* NbTaAsP (Cm, No. 8): r2SCAN+rVV10 alloy formation enthalpy from the Cm parent compounds Nb$_2$AsP and Ta$_2$AsP 0.975 meV/atom